Within r2SCAN + T-matrix and Boltzmann transport, the Co_C defect in 3C-silicon carbide (charge +1, Co relaxed off the site, like an interstitial beside a vacancy, no free-carrier scattering) (remark: this method missed its lab check on dopants that give free carriers; the defect's scattering is probably a little low; may not be converged in the phonon mesh) is found to have a threshold defect concentration (lowering the lattice thermal conductivity at 300 K by 10%) of 2.5e+18 cm⁻³ and a threshold defect concentration (lowering the lattice thermal conductivity at 300 K by 50%) of 3.7e+19 cm⁻³.